Simulation summary

- amorphous ternary oxide containing gallium and zinc in a mole ratio of 1 to 5, Zn atom (bonded to 5 O; 3.24 Å from the defect) at interstitial H (charge -1; as a hydroxyl; nearest metals Zn at 2.4 Å, Zn at 2.6 Å, Zn at 2.7 Å, Zn at 2.7 Å and Zn at 2.7 Å): HSE06 on r2SCAN geometries (remark: such values missed their lab check; a learned potential made the glass; metals trap two of the electrons, and in HSE06 such forms are almost never as stable as charge +1; includes a lasting rearrangement of the glass) ⁶⁷Zn quadrupole coupling C_Q (eQV_zz/h) -22.5 MHz
- silicon (Si) (space group Fd-3m, #227), interstitial germanium atom at a 30° Shockley partial dislocation, Burgers vector 1/6⟨112⟩, line along ⟨110⟩, glide plane (111), core structure: glide set, with its core atoms paired along the line, one defect per 15.4 Å of line: dielectric-dependent r2SCAN hybrid on r2SCAN geometries (remark: the same calculation in r2SCAN missed its lab check) segregation energy from the bulk (charge state +2) to the dislocation core (charge state 0), Fermi level at mid-gap, sign chosen so that positive means attraction 1.73 eV